| compound | case | method | remark | switching barrier E$_{b}$ [meV per formula unit] | ΔE between final and initial polarization states, E$_{final}$ − E$_{initial}$, with dopants kept on their original sites [meV per formula unit] | spontaneous polarization P$_{s}$ (half the switched charge along c) [μC/cm2] |
|---|---|---|---|---|---|---|
| polar Pca2₁ phase of Hf$_{0.5}$Zr$_{0.5}$O$_{2}$ with 3.12 cat.% Ba and compensating vacancies on 1.56% of O sites | (111)-oriented film at 0% epitaxial strain, biaxial, one Zr$_{16}$Hf$_{15}$BaO$_{63}$ special quasirandom structure, uniform switching in which polar layers become spacers and vice versa | LDA | not checked against measurements | 62.8 | 30.6 | 52.0 |